First-principles data

[r2SCAN] Li2Mg2AlGaO6 (space group C2) (remark: doubtful): orientationally averaged effective hole mass (harmonic average) = 1.261 mₑ
[HSE06+D3] hexagonal YFI₂ (space group P6₃/mmc), -3% biaxial strain parallel to (112̄0): computed band gap = 3.44 eV
[r2SCAN] rhombohedral Sn₂Pb₃Si₃ (space group R3m): volume per atom = 28.7 A^3/atom
[MACE-MPA-0 (machine-learned potential)] tetragonal DyCoSi₃ (space group I4mm): c44 = 60.81 GPa, νH = 0.287, longitudinal sound speed in the polycrystalline material = 5.680 km s⁻¹, speed of sound (shear waves, polycrystal) = 3.106 km s⁻¹, Debye temperature from elastic constants = 411.4 K
[LDA] BaCu2BP (space group I4mm): volume per atom = 16.7 A^3/atom
[HSE06] Al3NPSb (space group P3m1), on the lattice of Ga3NPSb (remark: doubtful): N(E) within ~0.2 eV of EF = 0.123 states/eV per atom
[MS2] CaC2-type YC₂, -2% [110] uniaxial strain: N(E) within ~0.2 eV of EF = 0.253 states/eV per atom, mean magnitude of the group velocity on the Fermi surface = 9.273 10⁵ m/s
[LDA] Rh4NiAu (space group P4/mmm): N(E) within ~0.2 eV of EF = 1.612 states/eV per atom